Computed values

germanium disulfide (GeS2) (P42/nmc, tetragonal), sheared by +3.6% between the [100] and [001] axes by HSE06+D3(BJ) -> theoretical Eg^dir 2.543 eV
ZrNbRuC (P63mc) by r2SCAN -> 300 K lattice-scattering resistivity in the basal plane 60.92 μΩ-cm, phonon-limited resistivity along the c axis at 300 K 85.78 μΩ-cm, λ 0.997, average distance an electron travels between collisions at 300 K 2.958 nm
Re2NbZr (P4/mmm, tetragonal) by PBEsol -> lowest zone-centre optic mode frequency (negative when imaginary) 126.4 1/cm
Sn2HfSe6 (R-3, rhombohedral), pressure: 2 GPa by rVV10 -> lowest zone-centre optic mode frequency (negative when imaginary) 26.96 1/cm